potassium hydride in Fm-3m, CB electrons | HSE06 + spin-orbit coupling | peak thermoelectric power factor per relaxation time at 300 K 13 ×10¹⁰ W/(m K² s) | peak thermoelectric power factor per relaxation time at 600 K 37 ×10¹⁰ W/(m K² s) | peak thermoelectric power factor per relaxation time at 900 K 66 ×10¹⁰ W/(m K² s)
BiCuP2Se6 in R-3, hole carriers | r²SCAN + spin-orbit coupling (remark: The undoped crystal's own electrons and holes change the coefficient by 10 μV/K or more up to 10¹⁸ per cm³ at 900 K, and the second set's often at heavier doping and lower temperature too. Those values hang on the gap, and on giving electrons and holes the same relaxation time. r2SCAN usually makes a gap too narrow. HSE06 gives these bands a gap of 1.61 eV) | peak thermoelectric power factor per relaxation time at 300 K 13 ×10¹⁰ W/(m K² s) | peak thermoelectric power factor per relaxation time at 600 K 18 ×10¹⁰ W/(m K² s) | peak thermoelectric power factor per relaxation time at 900 K 21 ×10¹⁰ W/(m K² s)
SnGeO3 in P21/c, electrons | r²SCAN + spin-orbit coupling | peak thermoelectric power factor per relaxation time at 300 K 3.4 ×10¹⁰ W/(m K² s) | peak thermoelectric power factor per relaxation time at 600 K 9.5 ×10¹⁰ W/(m K² s) | peak thermoelectric power factor per relaxation time at 900 K 18 ×10¹⁰ W/(m K² s)
HgGeSe in Pmn21, electrons | HSE06 + spin-orbit coupling | peak thermoelectric power factor per relaxation time at 300 K for a thermopower magnitude of 100 μV/K or more 6.7 ×10¹⁰ W/(m K² s) | peak thermoelectric power factor per relaxation time at 600 K for a thermopower magnitude of 100 μV/K or more 19 ×10¹⁰ W/(m K² s) | peak thermoelectric power factor per relaxation time at 900 K for a thermopower magnitude of 100 μV/K or more 49 ×10¹⁰ W/(m K² s)
CuZn2GaTe4 in I-42m, CB electrons | r²SCAN + spin-orbit coupling (remark: The undoped crystal's own electrons and holes change the coefficient by 10 μV/K or more up to 10¹⁸ per cm³ at 900 K, and the second set's often at heavier doping and lower temperature too. Those values hang on the gap, and on giving electrons and holes the same relaxation time. r2SCAN usually makes a gap too narrow. HSE06 gives these bands a gap of 1.54 eV) | peak thermoelectric power factor per relaxation time at 300 K for a thermopower magnitude of 100 μV/K or more 5.6 ×10¹⁰ W/(m K² s) | peak thermoelectric power factor per relaxation time at 600 K for a thermopower magnitude of 100 μV/K or more 20 ×10¹⁰ W/(m K² s)
SrMgBiF in P4/nmm, hole carriers | HSE06 + spin-orbit coupling | peak thermoelectric power factor per relaxation time at 300 K for a thermopower magnitude of 100 μV/K or more 5.5 ×10¹⁰ W/(m K² s) | peak thermoelectric power factor per relaxation time at 600 K for a thermopower magnitude of 100 μV/K or more 26 ×10¹⁰ W/(m K² s)
CdBe4Te5 in I-4m2, holes | HSE06 + spin-orbit coupling | peak thermoelectric power factor per relaxation time at 300 K 5.3 ×10¹⁰ W/(m K² s) | peak thermoelectric power factor per relaxation time at 600 K 14 ×10¹⁰ W/(m K² s) | peak thermoelectric power factor per relaxation time at 900 K 26 ×10¹⁰ W/(m K² s)
triclinic ruthenium tetraphosphide, hole carriers | r²SCAN + spin-orbit coupling (remark: The undoped crystal's own electrons and holes change the coefficient by 10 μV/K or more up to 10¹⁸ per cm³ at 900 K, and the second set's often at heavier doping and lower temperature too. Those values hang on the gap, and on giving electrons and holes the same relaxation time. r2SCAN usually makes a gap too narrow. HSE06 gives these bands a gap of 1.92 eV) | peak thermoelectric power factor per relaxation time at 300 K 21 ×10¹⁰ W/(m K² s) | peak thermoelectric power factor per relaxation time at 600 K 40 ×10¹⁰ W/(m K² s) | peak thermoelectric power factor per relaxation time at 900 K 49 ×10¹⁰ W/(m K² s)
stannum indium sulfide in R3m, CB electrons | HSE06 + spin-orbit coupling | peak thermoelectric power factor per relaxation time at 300 K 1.6 ×10¹⁰ W/(m K² s) | peak thermoelectric power factor per relaxation time at 600 K 4.3 ×10¹⁰ W/(m K² s) | peak thermoelectric power factor per relaxation time at 900 K 7.7 ×10¹⁰ W/(m K² s)
Cu2MgSiS4 in I-42m, CB electrons | HSE06 + spin-orbit coupling | peak thermoelectric power factor per relaxation time at 300 K for a thermopower magnitude of 100 μV/K or more 2.1 ×10¹⁰ W/(m K² s) | peak thermoelectric power factor per relaxation time at 600 K for a thermopower magnitude of 100 μV/K or more 42 ×10¹⁰ W/(m K² s)
Tl2PbZrSe4 in C2/c, CB electrons | HSE06 + spin-orbit coupling | peak thermoelectric power factor per relaxation time at 300 K for a thermopower magnitude of 100 μV/K or more 2.5 ×10¹⁰ W/(m K² s) | peak thermoelectric power factor per relaxation time at 600 K for a thermopower magnitude of 100 μV/K or more 7.8 ×10¹⁰ W/(m K² s)
thallium lead iodide in Cmcm, hole carriers | r²SCAN + spin-orbit coupling | peak thermoelectric power factor per relaxation time at 300 K 8.7 ×10¹⁰ W/(m K² s) | peak thermoelectric power factor per relaxation time at 600 K 16 ×10¹⁰ W/(m K² s) | peak thermoelectric power factor per relaxation time at 900 K 20 ×10¹⁰ W/(m K² s)
SrHfV2O8 in C2/m, CB electrons | HSE06 + spin-orbit coupling | peak thermoelectric power factor per relaxation time at 300 K 5.8 ×10¹⁰ W/(m K² s) | peak thermoelectric power factor per relaxation time at 600 K 13 ×10¹⁰ W/(m K² s) | peak thermoelectric power factor per relaxation time at 900 K 18 ×10¹⁰ W/(m K² s)
Pd3Ga7 in Im-3m, hole carriers | HSE06 + spin-orbit coupling | peak thermoelectric power factor per relaxation time at 300 K 0.30 ×10¹⁰ W/(m K² s) | peak thermoelectric power factor per relaxation time at 600 K 0.19 ×10¹⁰ W/(m K² s) | peak thermoelectric power factor per relaxation time at 900 K 0.83 ×10¹⁰ W/(m K² s)
Y2O2(CN2) in P-3m1, holes | r²SCAN + spin-orbit coupling | peak thermoelectric power factor per relaxation time at 300 K 21 ×10¹⁰ W/(m K² s) | peak thermoelectric power factor per relaxation time at 600 K 41 ×10¹⁰ W/(m K² s) | peak thermoelectric power factor per relaxation time at 900 K 53 ×10¹⁰ W/(m K² s)
K3BaCu7S6 in C2/m, hole carriers | HSE06 + spin-orbit coupling | peak thermoelectric power factor per relaxation time at 300 K 9.9 ×10¹⁰ W/(m K² s) | peak thermoelectric power factor per relaxation time at 600 K 22 ×10¹⁰ W/(m K² s) | peak thermoelectric power factor per relaxation time at 900 K 31 ×10¹⁰ W/(m K² s)